We ran DFT-HSE06 on Mg₆SiSnGe (Imm2, no. 44) (remark: doubtful: it includes the strain energy of another functional's geometry) and found that its energy of mixing from Mg6SiGe2 and Mg6SiSn2 in the Immm structure is 7.056 meV/atom.